Calculated properties

zinc-blende SiGe, substitutional Cu on the Si site, an ordered alloy, charge 0, spin 1/2, about Cs symmetry, nucleus: Ge with 1 Cu at 2.39 Å and 3 Si at 2.39 to 2.40 Å, with the most spin by HSE06 (remark: not the lowest state that a search found; not HSE06's ground state; probably depends on the cell's size; a mean over unlike nuclei or directions; sensitive to the k-mesh; rough, as it's sensitive to the k-mesh; the isotropic part lacks core polarization) -> isotropic ⁷³Ge hyperfine constant -62.5 MHz, ⁷³Ge anisotropic hf coupling A_aniso (A∥ = A_iso + 2A_aniso) -12.8 MHz